Simulation summary

Within r2SCAN+rVV10, Mo(C6H6)2 on unpassivated, bare Mo(110) (coverage 0.89 × 10¹⁴ cm⁻², molecular state) (remark: partly dissociated, with a bond stretched by over 18%) is found to have a shortest Mo–Mo adsorbate–surface bond of 2.53 angstrom, a largest Δr(Mo–C) upon adsorption of 1.844 angstrom, a maximum change in C–C bond length upon adsorption of 0.100 angstrom and a largest Δr(C–H) upon adsorption of 0.037 angstrom.